Computed values

compound	symmetry	functional	result
K2Ca4USi4O16	P-1	r²SCAN	electronic dielectric constant 2.85; wavenumber of the softest optical phonon 50 cm-1; frequency of the highest optical mode at the Γ point (LO–TO splitting included) 1099 cm-1; polar coupling factor 1/ε(∞) − 1/ε(0) 0.236
LiBiNb2O7	Aem2	HSE	electronic dielectric constant 4.23; min ω<sub>opt</sub>(Γ) 54 cm-1; frequency of the highest optical mode at the Γ point (LO–TO splitting included) 983 cm-1
calcium magnesium tantalum oxide (CaMgTa<sub>2</sub>O<sub>6</sub>)	R3	r²SCAN	density ρ 7.33 g/cm3; ΔE vs. competing phases 212 meV atom⁻¹; cohesive energy E<sub>c</sub> 6.57 eV per atom; Fermi-level density of states 0.26 per eV per atom
Ga4Rb3AsBr12	I23	r2SCAN+rVV10	magnetic moment per atom 0.00 Bohr magnetons per atom